Simulation summary

Calculations on molybdenum at an interstitial site (Mo_i) in 4H-SiC (4H polytype, charge +1, spin 1/2, about C3v symmetry, nucleus: Mo with 6 Si at 2.19 to 2.57 Å and 6 C at 2.19 to 2.31 Å, part of the defect and with the most spin) with r2SCAN on HSE06 geometries (remark: transition-metal guests' couplings missed their lab check; the orbital term is left out, and may be large) yield an isotropic ⁹⁵Mo hyperfine coupling a of 63.4 MHz and a molybdenum-95 axial hyperfine coupling b (A∥ = a + 2b) of -16.4 MHz. With r2SCAN on HSE06 geometries, we obtain for Mo on Al's site in wurtzite AlN (P63mc) (charge +2, spin 1/2, about Cs symmetry, nucleus: Mo with 4 N at 1.88 to 1.95 Å, part of the defect and with the most spin) (remark: transition-metal guests' couplings missed their lab check; the orbital term is left out, and may be large) an isotropic ⁹⁵Mo hyperfine coupling a of 68.8 MHz and a molybdenum-95 axial hyperfine coupling b (A∥ = a + 2b) of 27.7 MHz.